Calculated properties

Compound	Symmetry	Case	Method	Remark	Result
BaCu2NbN3	Cmc21	no spin	DFT-r2SCAN	-	calculated least direct gap 0.96 eV
thorium gold arsenide Th4AuAs3	R-3m	-	r²SCAN+rVV10	-	density 10.28 g/cm³; energy above competing phases 44 meV/atom; cohesive energy 6.12 eV/atom; states at Fermi level 0.58 per eV per atom
Au5Ge3F	P1	-	DFT-r2SCAN	-	volume 19.3 Å³ per atom
manganese gallium germanide Mn4GaGe	P-6m2	(21-30)-oriented surface	DFT-r2SCAN	-	surface energy 1.40 J/m²
NbVN2	P63/mmc	double counting: fixed, bands: pbesol, kelvin: 600	PBEsol+DMFT at 600 K with a fixed double counting, paramagnetic	-	paramagnet's gap by DMFT 0.0 eV; mass enhancement by DMFT 1.84; electronic heat capacity coefficient γ by DMFT, per formula unit 8.9 mJ/(mol K²); paramagnet's largest lasting local moment along one axis by DMFT 0.81 μB; largest instantaneous local moment along one axis by DMFT 1.93 μB
PtAu2CrO6	Pn-3	-	r²SCAN+U	-	formation energy -0.83 eV per atom
YMn2CmO3Se2	C222	-	DFT-r2SCAN	-	gain of a non-collinear order over the lowest collinear one 0.0 meV per magnetic atom; gain of a non-collinear order with the crystal held 0.0 meV per magnetic atom; gain of a non-coplanar order over the lowest flat or collinear one 0.0 meV per magnetic atom; gain of the lowest order found, collinear or not, over the try's own 0.0 meV per magnetic atom; net moment per magnetic atom with spins free to turn 0.00 μB; magnetisation with spins free to turn 0.00 T
Li6Tc3N6HF2	P63/mmc	(0001)-oriented surface	DFT-r2SCAN	-	ionization energy 6.27 eV
copper hafnium tin oxide CuHfSnO5	Cmc21	-	r²SCAN+rVV10	-	formation energy -2.28 eV per atom
sodium gallium telluride Na2Ga2Te3	C2/m	-	DFT-r2SCAN	-	density 4.49 g/cm³; energy above competing phases -32 meV/atom; cohesive energy 2.86 eV/atom
CaMn2Co5 intermetallic	R3m	-	DFT-r2SCAN	the magnetic order is undecided	magnetic moment 0.00 μB per atom
ReFe4	I4/mmm	-	DFT-r2SCAN	-	bulk modulus 219 GPa
zinc zirconium nitride ZnZrN	Pmma	-	DFT-r2SCAN	-	magnetic moment 0.00 μB per atom
lithium iron fluoride Li2FeF4	Cmcm	-	r²SCAN+U	-	volume 9.3 Å³ per atom
actinium sulfide AcS2	P4/mbm	-	derived from DFT (r²SCAN)	-	band gap of the r2SCAN run from which G0W0 starts 1.05 eV
NaSr6BiPo6Te2	Fm-3m	-	r²SCAN+rVV10	-	formation energy -1.50 eV per atom